Calculated properties

NdHI2 [P6_3/mmc], on the lattice of LaHI2
functional: SCAN+rVV10
net moment: 0.75 μB per atom

HfAgNiAl [P6_3mc]
functional: hybrid DFT (HSE06)
density of states within about 0.2 eV of the Fermi level: 0.439 states/eV per atom

VCo3Al2 [P4/mmm], +2.4% uniaxial strain along [001]
functional: DFT (r2SCAN)
remark: doubtful: the cells may be in different spin or electronic states, so their differences needn't come from the stated change; without LO-TO splitting
top optical phonon: 370 cm⁻¹

ScHf4Cu [P4/mmm]
functional: PET-MAD-S 1.6 (machine-learned potential)
energy of formation: -0.02 eV per atom

Mg3BN3 [P4/mmm], +2.4% shear strain between [110] and [001]
functional: OFR2
energy relative to the unstrained cell: 0.403 meV/atom
shear stress: 0.568 GPa

EuZn3In [I4mm]
functional: DFT (r2SCAN)
bulk modulus: 58 GPa

Na2PbHgCl6 [R3], +1.5% uniaxial strain along [1-100]
functional: DFT (r2SCAN)
static permittivity: 12.6

FeAu5 [Cmmm]
functional: EAM (force field)
lowest optical phonon at the zone centre (negative if imaginary): 72.33 cm⁻¹